Simulation summary

| Formula | Space group | Theory | Shear modulus [GPa] | Young's modulus [GPa] |
|---|---|---|---|---|
| zavaritskite (BiOF) | P4/nmm | r²SCAN+D4 | 34 | 93 |